DFT results

- BiCrF6 (R-3), neutral Bi-on-Cr antisite, 32-atom cell: r²SCAN+rVV10 total spin moment per cell 9 μB, maximum local spin moment 2.533 μB
- CuCNS (No. 186), Ge on the S site, 1/8 substitution: r²SCAN (remark: doubtful) total spin moment per cell 0.499 μB, maximum local spin moment 0.054 μB